Calculated properties

Formula; Theory; Remark; Result
elementary step IrCl2* + H* → IrCl* + HCl* on Ir(111); harmonic transition-state theory on rev-vdW-DF2; "this method missed its lab check on barriers; a bond is so stretched that an adsorbate may be little more than its pieces"; "log10(kf/s⁻¹) at 200 °C, per site at unit coverages 2.6; log10(kf/s⁻¹) at 300 °C, per site at unit coverages 4.5; log10(kf/s⁻¹) at 400 °C, per site at unit coverages 5.8"
splitting of chemisorbed SiBr2Cl into adsorbed SiBr2 and a chlorine adatom on Si-terminated Mo3Si(110); harmonic transition-state theory on rev-vdW-DF2; this method missed its lab check on barriers; "log10 of the rate constant of the forward reaction in s⁻¹ at 200 °C 8.2; log10 of the rate constant of the forward reaction in s⁻¹ at 300 °C 9.0; log10 of the rate constant of the forward reaction in s⁻¹ at 400 °C 9.6; lg(k_rev/s⁻¹) at 300 °C, site-normalised, unit coverages 10.7"
loss of one H atom from adsorbed CH3CHCHCH2 to the Rh(111) surface, leaving CH2CHCHCH2* and H*; harmonic transition-state theory on RPBE//rev-vdW-DF2; -; "log10 of the rate constant of the forward reaction in s⁻¹ at 200 °C 6.6; log10 of the rate constant of the forward reaction in s⁻¹ at 300 °C 7.6; log10 of the rate constant of the forward reaction in s⁻¹ at 400 °C 8.3; lg(k_rev/s⁻¹) at 300 °C, site-normalised, unit coverages 6.9"
the reaction CHCHCHCHCHO* + O* → CHCHCHCHCO* + OH* on Co(0001); harmonic transition-state theory on rev-vdW-DF2; this method missed its lab check on barriers; "log10(kf/s⁻¹) at 200 °C, per site at unit coverages 2.3; log10(kf/s⁻¹) at 300 °C, per site at unit coverages 4.2; log10(kf/s⁻¹) at 400 °C, per site at unit coverages 5.6; lg(k_rev/s⁻¹) at 300 °C, site-normalised, unit coverages 5.1"
loss of one H atom from adsorbed CH2CHCHCHO to the Ru(0001) surface, leaving CH2CHCHCO* and H*; harmonic transition-state theory on RPBE//rev-vdW-DF2; -; "log10 of the rate constant of the forward reaction in s⁻¹ at 200 °C 11.0; log10 of the rate constant of the forward reaction in s⁻¹ at 300 °C 11.4; log10 of the rate constant of the forward reaction in s⁻¹ at 400 °C 11.6; lg(k_rev/s⁻¹) at 300 °C, site-normalised, unit coverages 7.9"
CN* → C* + N* on Mo(111); harmonic transition-state theory on RPBE//rev-vdW-DF2; -; "log10 of the rate constant of the forward reaction in s⁻¹ at 200 °C 4.9; log10 of the rate constant of the forward reaction in s⁻¹ at 300 °C 6.3; log10 of the rate constant of the forward reaction in s⁻¹ at 400 °C 7.3; lg(k_rev/s⁻¹) at 300 °C, site-normalised, unit coverages 4.8"
the reaction Al(CH3)Cl* → Al(CH3)* + Cl* on Al-terminated RuAl(100); harmonic transition-state theory on rev-vdW-DF2; this method missed its lab check on barriers; "log10 of the rate constant of the forward reaction in s⁻¹ at 200 °C 7.1; log10 of the rate constant of the forward reaction in s⁻¹ at 300 °C 8.1; log10 of the rate constant of the forward reaction in s⁻¹ at 400 °C 8.9; lg(k_rev/s⁻¹) at 300 °C, site-normalised, unit coverages 11.8"
loss of one H atom from adsorbed CHNH to the W(110) surface, leaving HCN* and H*; harmonic transition-state theory on optB88-vdW//rev-vdW-DF2; the same calculation in rev-vdW-DF2 missed its lab check on barriers; "log10 of the rate constant of the forward reaction in s⁻¹ at 200 °C 3.7; log10 of the rate constant of the forward reaction in s⁻¹ at 300 °C 5.4; log10 of the rate constant of the forward reaction in s⁻¹ at 400 °C 6.5; lg(k_rev/s⁻¹) at 300 °C, site-normalised, unit coverages -2.1"